Crystal & Space group & Theory & Result \\
\hline
monoclinic C$_{18}$H$_{12}$F$_2$O$_6$ & P2$_1$/c, #14 & r2SCAN + SOC & r2SCAN gap with the coupling 4.08 eV \\
orthorhombic Ti$_3$Pt$_2$Zn & Pmma, #51 & DFT-r2SCAN & volume 15.4 Å³ per atom \\
monoclinic C$_{13}$H$_{14}$O$_7$ & C2/c, #15 & r2SCAN+rVV10 shifted to the HSE06 gap & refractive index at long wavelengths 1.85; electronic permittivity 3.44; refractive index at 589 nm 1.96; birefringence at long wavelengths 0.580; birefringence at 589 nm 0.750; Abbe number 9.0 \\
Ni2InTe & Pbcm & DFT-r2SCAN & electrons per atom (filled shells, Ni 3d) 8.9; band centre from the Fermi level (filled shells, Ni 3d) -1.89 eV; electrons per atom (filled shells, In 5s) 1.3; band centre from the Fermi level (filled shells, In 5s) -5.62 eV; electrons per atom (filled shells, In 5p) 2.1; band centre from the Fermi level (filled shells, In 5p) -3.33 eV \\